First-principles data

Within rVV10, ZrSe$_{2}$Br$_{2}$ (space group C2/m) ((001) biaxial strain, ε = -1.2%) is found to have an energy relative to the unstrained cell of 2.211 meV/atom and a mean in-plane stress, positive in tension of -1.077 GPa.
Ge$_{2}$Si$_{5}$C (space group Pmm2) was studied in HSE, where its lowest optical phonon at the zone centre (negative if imaginary) equals 101.8 cm⁻¹.
Al$_{5}$P$_{2}$As$_{2}$Sb (space group Imm2) (at 2 gigapascals) was studied in r²SCAN, where its lattice constant a equals 3.996 Å, its lattice constant b equals 3.997 Å, its lattice constant c equals 28.18 Å, its density equals 3.457 g/cm³, its mean distance to the nearest neighbour equals 2.427 Å and its shortest distance from P to its first shell of neighbours equals 2.383 Å.
Within GGA-PBEsol, SnScBa (space group P4/nmm) is found to have a density of states within about 0.2 eV of the Fermi level of 1.256 states/eV per atom, a shear modulus (Hill average) of 15.56 GPa, a Young's modulus (Hill average) of 40.75 GPa, an elastic constant C11 of 67.26 GPa, an elastic constant C12 of 12.60 GPa and an elastic constant C13 of 29.35 GPa.